crystal  space group  case  theory  remark  result
tetragonal Cs2TeI4  I4/mmm, #139  bismuth replacing tellurium (BiTe), site fraction 1/4  LDA  doubtful: it includes the strain energy of another functional's geometry  substitution energy -0.09 eV
hexagonal LaScCu4 (10-10) surface  P6/mmm, #191  3.7 Å thick film  HSE  -  work function 4.13 eV
monoclinic Au2Cu3Al2 (001) surface  C2/m, #12  18.9 Å thick film  SCAN+rVV10  -  density of states within about 0.2 eV of the Fermi level 0.307 states/eV per atom
monoclinic SnPbSeTe  C2, #5  -  r²SCAN  -  mean distance from Pb to its 6 nearest neighbours 3.193 Å; mean distance from Sn to its 6 nearest neighbours 3.168 Å
triclinic La2CoNiO5  P-1, #2  -  HSE  -  net moment 0.33 μB per atom
InAl7As8  Pmm2  neutral As-on-Al antisite (site 3 of 5), 32-atom cell, from the pure elements  r²SCAN  -  defect formation energy 2.63 eV
orthorhombic lithium superoxide (LiO2)  Pbca, #61  (001) face, 7.4 Å thick film  r²SCAN  -  electron affinity 4.62 eV
orthorhombic iridium diboride (IrB2)  Pmmn, #59  (100) face, 7.8 Å thick film  r²SCAN  -  density of states within about 0.2 eV of the Fermi level 0.219 states/eV per atom
cubic Be3Mn4Si3O12Se  P-43n, #218  -  HSE  not the ground state  calculated band gap 4.01 eV
LaY3In2  -  (110) thin film, ~9 Å slab cut parallel to {10-10} of the hexagonal parent structure, with Ga occupying the outermost In sites  r²SCAN  -  work function 3.41 eV
In3Te4  R-3m  -  GAM  -  density of states within about 0.4 eV of the Fermi level 0.246 states/eV per atom
tetragonal YTi2Al4  I4/mmm, #139  -  GGA-PBEsol  -  lowest optical phonon at the zone centre (negative if imaginary) 133.5 cm⁻¹
monoclinic InGa2BAs4 (010) surface  Cm, #8  5.9 Å thick film  HSE  -  mean distance to the nearest neighbour 2.277 Å; distance between the film's outermost nuclei 4.588 Å; shortest distance between two atoms 2.043 Å
monoclinic ScBi2AlO6 (010) surface  P21/c, #14  5.6 Å thick film  HISS  -  electron affinity 2.59 eV
tetragonal Ta3W4Mo  P4/mmm, #123  -  GGA-PBEsol  -  density of states within about 0.4 eV of the Fermi level 0.527 states/eV per atom
rubidium potassium palladium fluoride (Rb2KPdF6)  I4/m  neutral potassium-on-rubidium antisite defect, 30-atom simulation cell, with respect to the elemental phases  HSE  doubtful: it includes the strain energy of another functional's geometry  defect formation energy 0.03 eV
CuP2BiSe6  R-3  sheet, 2 layers  vdW-DF-cx  -  ionization potential 5.58 eV
orthorhombic TiCuB (001) surface  Cmcm, #63  7.5 Å thick film  LDA  -  work function 4.30 eV
monoclinic Sr2InSbO6  C2/m, #12  nitrogen replacing oxygen (NO) (3-fold site), site fraction 1/18  GGA-PBEsol  -  net spin moment of the cell 1 μB; largest spin moment on one atom 0.659 μB
BaZn3Ga  I4mm  (100) surface, 4.5 Å film  BEEF-vdW  doubtful: it includes the strain energy of another functional's geometry  surface energy 0.72 J/m²
TiPt8  I4/mmm  Ge substituting for Pt (next to 11 Pt and 1 Ti), 2.5% Ge  HSE  -  density of states within about 0.4 eV of the Fermi level 0.628 states/eV per atom
trigonal HfPt2S3Se3  P3m1, #156  bromine replacing sulfur (BrS) (site 1 of 3), site fraction 1/12  LDA  doubtful: it includes the strain energy of another functional's geometry  substitution energy 0.87 eV
trigonal CaIr2O6 (10-11) surface  P-31m, #162  13.2 Å thick film  r²SCAN  doubtful  largest spin moment on one atom 0.880 μB
MoSi2-type Ti2Pd  -  iron replacing palladium (FePd), site fraction 1/9  r²SCAN+rVV10  -  density of states within about 0.4 eV of the Fermi level 0.702 states/eV per atom
VFe2Pt3  -  (110) thin film, t_film ≈ 8 Å, surface ∥ parent {110}_tet, Co replacing the outermost Fe  r²SCAN  doubtful  work function 4.80 eV
monoclinic La3Ni4Si2  C2/m, #12  -  GGA-PBEsol  -  volume 18.9 Å³ per atom
orthorhombic In8GaBi2 (001) surface  Immm, #71  8.1 Å thick film  r²SCAN  -  surface energy 0.45 J/m²
monoclinic La3PdZn  C2/m, #12  -  SG4  -  density of states within about 0.2 eV of the Fermi level 0.971 states/eV per atom
orthorhombic In2AlAs3  C2221, #20  -  HSE  -  calculated widest gap near the Fermi level 1.159 eV; calculated gap between filled and empty levels 1.159 eV
monoclinic KAuBr3 (100) surface  C2/m, #12  21.5 Å thick film  HISS  -  calculated band gap 1.39 eV
tetragonal YRuPO  P4/nmm, #129  neutral antisite ruthenium on the yttrium sublattice (RuY), 32-atom supercell, elemental reference states  N12  doubtful: it includes the strain energy of another functional's geometry  defect formation energy 8.45 eV
NbSeBr3  P2/c  neutral Nb interstitial, 40-atom cell, from the pure elements  rVV10  -  defect formation energy 0.71 eV